triclinic CuVF₇ (space group P1̄) was studied in r2SCAN+U, where its energy of formation equals -2.47 eV/atom.

orthorhombic Na₂CuInF₇ (space group Imma) was studied in DFT-r2SCAN, where its energy of formation equals -2.62 eV/atom.

YOsSi (space group P4/nmm) was studied in DFT-PBE, where its energy of formation equals -0.67 eV/atom.

BaAu2S2 (space group I4/mmm) was studied in HSEsol, where its energy of formation equals -0.75 eV/atom.

orthorhombic manganese orthostannate (space group Cmmm) was studied in r2SCAN+U, where its energy of formation equals -1.90 eV/atom.

NiAlSi (space group I4/mmm) (no spin) was studied in DFT-r2SCAN, where its energy of formation equals -0.42 eV/atom.

Within DFT-r2SCAN, monoclinic Li₂CrMoS₄ (space group P2/m) is found to have an energy of formation of -1.16 eV/atom.

tetragonal BiMgTaO₆ (space group P4̄2₁m) was studied in DFT-r2SCAN, where its energy of formation equals -2.25 eV/atom.